Simulation summary

* Zn substituting for Co at the coincidence interface of Si-terminated CoSi2(111) with β-Si3N4(0001), most stable site, one solute atom per 0.49 nm², matched at 4:1 surface cells, rotated by 0°, Si3N4 strained by -1.2% and -1.2%: r²SCAN (remark: an idealized interface, with no sites tried inside the Si3N4) distance from the Zn solute to the nearest Si atom 2.42 Å, Bader charge on the Zn solute atom -0.12 e, Voronoi volume of the Zn solute 14.6 Å³